Q: What does PBE0-D3(BJ)//ωB97X-D3(BJ) give for the gas-phase dissociative ionization e⁻ + Sc(vinyl)3 → Sc(vinyl)2⁺ + C2H3 + 2 e⁻ (remark: not checked against measurements)?
A: The thermochemical reaction threshold ΔE(0 K) is 8.97 eV.

Q: What does CCSD(T)//ωB97X-D3(BJ) give for the gas-phase dissociative ionization e⁻ + AlMe(NiPr2) → AlMe⁺ + NiPr2 + 2 e⁻ (remark: not checked against measurements)?
A: The thermochemical reaction threshold ΔE(0 K) is 10.17 eV.

Q: What does ωB97M-V//ωB97X-D3(BJ) give for dissociative ionization of gas-phase PCl2(hmds) via e⁻ + PCl2(hmds) → PCl2 + hmds⁺ (rearranged isomer) + 2 e⁻ (hmds: bis(trimethylsilyl)amido) (remark: not checked against measurements)?
A: The thermochemical reaction threshold ΔE(0 K) is 9.28 eV.

Task: estimate the PBE0-D3(BJ)//ωB97X-D3(BJ) result for the gas-phase dissociative electron attachment e⁻ + Ti(SiMe3)(OMe)3 → Ti(OMe)3⁻ + SiMe3 (remark: not checked against measurements).
Answer: thermochemical reaction threshold ΔE(0 K) 2.04 eV

Task: estimate the PBE0-D3(BJ)//ωB97X-D3(BJ) result for the gas-phase dissociative electron attachment e⁻ + HfCl4(NCMe) → HfCl3(NCMe) + Cl⁻ (NCMe: acetonitrile) (remark: not checked against measurements).
Answer: thermochemical reaction threshold ΔE(0 K) 0.87 eV

Q: What does CCSD(T)//ωB97X-D3(BJ) give for the process MnCl(CO)3(g) + e⁻ → Mn(CO)3(g) + Cl⁺(g) + 2e⁻ (remark: not checked against measurements; some of this molecule's thresholds have a large triples correction; spin-contaminated)?
A: The thermochemical reaction threshold ΔE(0 K) is 17.47 eV.

Q: What does r²SCAN-D4//ωB97X-D3(BJ) give for the gas-phase dissociative electron attachment e⁻ + CoCp(NMe3) → CoCp⁻ + NMe3 (remark: not checked against measurements; a structure keeps a stray imaginary mode)?
A: The thermochemical reaction threshold ΔE(0 K) is 0.58 eV.

Task: estimate the CCSD(T)//ωB97X-D3(BJ) result for the gas-phase dissociative ionization e⁻ + PMe2(OiPr) → PMe(OiPr)⁺ + CH3 + 2 e⁻ (remark: not checked against measurements).
Answer: thermochemical reaction threshold ΔE(0 K) 9.92 eV

Task: estimate the ωB97M-V//ωB97X-D3(BJ) result for the gas-phase dissociative electron attachment e⁻ + Se(NHMe)(NEtMe) → Se(NHMe)⁻ + NEtMe (remark: not checked against measurements).
Answer: thermochemical reaction threshold ΔE(0 K) 0.48 eV

Task: estimate the CCSD(T)//ωB97X-D3(BJ) result for the gas-phase ion-pair formation e⁻ + Sc(OH)(OEt)2 → Sc(OEt)2⁺ + OH⁻ + e⁻ (remark: not checked against measurements).
Answer: thermochemical reaction threshold ΔE(0 K) 9.36 eV

Q: What does B2GP-PLYP-D3(BJ)//ωB97X-D3(BJ) give for the gas-phase dissociative ionization e⁻ + Pd(OH)(dmap) → Pd(dmap) + OH⁺ + 2 e⁻ (dmap: 1-dimethylamino-2-propoxo) (remark: not checked against measurements)?
A: The thermochemical reaction threshold ΔE(0 K) is 15.89 eV.

Q: What does r²SCAN-D4//ωB97X-D3(BJ) give for electron ionization of gaseous Cr(CO)4(PH3) with neutral loss of Cr(CO)4 to leave PH3⁺ and 2 free electrons (remark: not checked against measurements)?
A: The thermochemical reaction threshold ΔE(0 K) is 11.12 eV.

Q: What does B2GP-PLYP-D3(BJ)//ωB97X-D3(BJ) give for the gas-phase dissociative ionization e⁻ + Ga(OH)(Me-amd)2 → Ga(Me-amd)2⁺ + OH + 2 e⁻ (Me-amd: N,N'-dimethylacetamidinato) (remark: not checked against measurements)?
A: The thermochemical reaction threshold ΔE(0 K) is 8.73 eV.

Q: What does ωB97M-V//ωB97X-D3(BJ) give for the gas-phase dissociative electron attachment e⁻ + Ge(NH2)(dmamp) → Ge(NH2) + dmamp⁻ (dmamp: 1-dimethylamino-2-methyl-2-propoxo) (remark: not checked against measurements)?
A: The thermochemical reaction threshold ΔE(0 K) is 2.19 eV.

Q: What does B2GP-PLYP-D3(BJ)//ωB97X-D3(BJ) give for the gas-phase ion-pair formation e⁻ + P(NMe2) → P⁻ + NMe2⁺ (rearranged) + e⁻ (remark: not checked against measurements)?
A: The thermochemical reaction threshold ΔE(0 K) is 7.85 eV.

Q: What does CCSD(T)//ωB97X-D3(BJ) give for the gas-phase dissociative electron attachment e⁻ + BCl2(OPh) → BCl(OPh)⁻ + Cl (remark: not checked against measurements)?
A: The thermochemical reaction threshold ΔE(0 K) is 3.88 eV.

Q: What does B2GP-PLYP-D3(BJ)//ωB97X-D3(BJ) give for the gas-phase ion-pair formation e⁻ + NbPhCl4 → NbCl4⁻ + Ph⁺ + e⁻ (remark: not checked against measurements)?
A: The thermochemical reaction threshold ΔE(0 K) is 8.03 eV.

Q: What does CCSD(T)//ωB97X-D3(BJ) give for the gas-phase dissociative electron attachment e⁻ + AlMe3(AsH3) → AlMe2(AsH3)⁻ (as loosely held pieces) + CH3 (remark: not checked against measurements)?
A: The thermochemical reaction threshold ΔE(0 K) is 2.73 eV.

Q: What does ωB97M-V//ωB97X-D3(BJ) give for the gas-phase dissociative ionization e⁻ + TaO(OH)(OtBu)2 → TaO(OtBu)2 + OH⁺ + 2 e⁻ (remark: not checked against measurements)?
A: The thermochemical reaction threshold ΔE(0 K) is 18.48 eV.

Q: What does B2GP-PLYP-D3(BJ)//ωB97X-D3(BJ) give for the gas-phase dissociative electron attachment e⁻ + Hf(NMe2)3(SMe) → Hf(NMe2)3 + SMe⁻ (remark: not checked against measurements)?
A: The thermochemical reaction threshold ΔE(0 K) is 2.46 eV.

Q: What does ωB97M-V//ωB97X-D3(BJ) give for the gas-phase ion-pair formation e⁻ + La(NH2)(OEt)2 → La(OEt)2⁺ + NH2⁻ + e⁻ (remark: not checked against measurements)?
A: The thermochemical reaction threshold ΔE(0 K) is 7.94 eV.

Task: estimate the CCSD(T)//ωB97X-D3(BJ) result for electron ionization of gaseous PtCl2(CO)2 with neutral loss of PtCl2(CO) to leave CO⁺ and 2 free electrons (remark: not checked against measurements).
Answer: thermochemical reaction threshold ΔE(0 K) 15.77 eV

Task: estimate the ωB97M-V//ωB97X-D3(BJ) result for the gas-phase dissociative electron attachment e⁻ + CoCp(py) → Co(py) + Cp⁻ (py: pyridine) (remark: not checked against measurements).
Answer: thermochemical reaction threshold ΔE(0 K) 1.76 eV

Task: estimate the CCSD(T)//ωB97X-D3(BJ) result for the gas-phase dissociative electron attachment e⁻ + Al(CH2SiMe3)Cl2 → Al(CH2SiMe3)Cl⁻ + Cl (remark: not checked against measurements).
Answer: thermochemical reaction threshold ΔE(0 K) 3.37 eV

Q: What does ωB97M-V//ωB97X-D3(BJ) give for the gas-phase dissociative ionization e⁻ + PH(NEtMe)2 → PH(NEtMe)⁺ + NEtMe + 2 e⁻ (remark: not checked against measurements)?
A: The thermochemical reaction threshold ΔE(0 K) is 9.38 eV.

Q: What does r²SCAN-D4//ωB97X-D3(BJ) give for the gas-phase dissociative ionization e⁻ + CoCp(CO)(NCMe) → CoCp(NCMe) + CO⁺ + 2 e⁻ (NCMe: acetonitrile) (remark: not checked against measurements; the double hybrid and the other functionals disagree; a ground state's spin is unsure)?
A: The thermochemical reaction threshold ΔE(0 K) is 15.35 eV.

Q: What does PBE0-D3(BJ)//ωB97X-D3(BJ) give for the gas-phase ion-pair formation e⁻ + GeCl3(hfac) → GeCl2(hfac)⁺ + Cl⁻ + e⁻ (hfac: hexafluoroacetylacetonato) (remark: not checked against measurements)?
A: The thermochemical reaction threshold ΔE(0 K) is 6.75 eV.

Q: What does r²SCAN-D4//ωB97X-D3(BJ) give for the gas-phase dissociative ionization e⁻ + Ru(CO)4(py) → Ru(CO)3(py) + CO⁺ + 2 e⁻ (py: pyridine) (remark: not checked against measurements)?
A: The thermochemical reaction threshold ΔE(0 K) is 15.15 eV.

Q: What does CCSD(T)//ωB97X-D3(BJ) give for the B(CF3)⁺ + CF3 + 2e⁻ channel in electron ionization of gas-phase B(CF3)2 (remark: not checked against measurements)?
A: The thermochemical reaction threshold ΔE(0 K) is 13.40 eV.

Q: What does CCSD(T)//ωB97X-D3(BJ) give for the gas-phase dissociative ionization e⁻ + PMe2(SMe) → PMe2 + SMe⁺ (rearranged) + 2 e⁻ (remark: not checked against measurements)?
A: The thermochemical reaction threshold ΔE(0 K) is 10.73 eV.

Q: What does CCSD(T)//ωB97X-D3(BJ) give for the gas-phase dissociative electron attachment e⁻ + Rh(acac) → Rh + acac⁻ (acac: acetylacetonato) (remark: not checked against measurements; a ground state's spin is unsure; an atom's spin-orbit lowering may be too small)?
A: The thermochemical reaction threshold ΔE(0 K) is 0.60 eV.

Task: estimate the B2GP-PLYP-D3(BJ)//ωB97X-D3(BJ) result for the gas-phase dissociative ionization e⁻ + Hf(NMe2)3(NSi2H6) → Hf(NMe2)2(NSi2H6)⁺ (rearranged) + NMe2 + 2 e⁻ (remark: not checked against measurements).
Answer: thermochemical reaction threshold ΔE(0 K) 9.14 eV